* α-alumina (R-3c, No. 167), Cu_Al, charge 0, spin 1, about C3 symmetry, nucleus: Cu with 6 O at 1.93 to 2.00 Å, part of the defect and with the most spin: r2SCAN on HSE06 geometries (remark: transition-metal guests' couplings missed their lab check; much of the isotropic part may be the PAW potential's error; the orbital term is left out, and may be large) Fermi contact contribution to the ⁶³Cu hyperfine coupling -248 MHz